| compound | symmetry | case | theory | remark | work function [eV] | experiment |
|---|---|---|---|---|---|---|
| (110)-oriented WNi surface | P4/mmm | slab thickness = 9.4 Å | DFT-PBE | - | 4.4 | - |
| TaV2Nb3N6 | P-62m | (10-10) surface, 13.0 Å film | DFT-PBE | - | 4.1 | - |
| CoCuSn2 | P-3m1 | (10-10) surface, 6.9 Å film | RPBE | - | 3.9 | - |
| (110)-oriented B2 CoFe surface | - | slab thickness = 11.9 Å | DFT-PBEsol | - | 5.0 | - |
| (100)-oriented Mn2Cu3 surface | C2/m | slab thickness = 11.0 Å | DFT-PBE | - | 3.7 | - |
| (10-10)-oriented δ′-niobium(III) nitride surface | P63/mmc | slab thickness = 7.6 Å | DFT (LDA) | - | 3.9 | NbN (phase not stated): work function = 3.92 eV |
| TiNiSi2 | Pmn21 | (100) surface, 7.6 Å film | DFT (LDA) | - | 4.5 | - |
| HfSn2Te3Se3 | - | sheet | DFT (LDA) | doubtful | 5.6 | - |